formula; functional; remark; thermochemical reaction threshold ΔE(0 K) [eV]
gas-phase dissociative ionization e⁻ + In(C5Me5)Me2 → InMe2⁺ + C5Me5 + 2 e⁻; PBE0-D3(BJ)//ωB97X-D3(BJ); not checked against measurements; 7.99